According to TASK, interstitial oxygen near the 4H-SiC(1-100)/SiO₂ interface (0.0 Å into the 4H-SiC from interface 2, bonded to 2 Si at charge +1, bonded to 2 Si at charge -2) (remark: one site in one model; a metastable level in HSE06; its rebonding leaves an atom further out short of a bond; the defect moves or rebonds away from this site; its depth differs with its charge; the same calculation in HSE06 missed its lab check) has a thermodynamic transition level ε(0/-1) relative to the 4H-SiC valence band maximum of 2.95 eV and a thermodynamic transition level ε(-1/-2) relative to the 4H-SiC valence band maximum of 1.55 eV.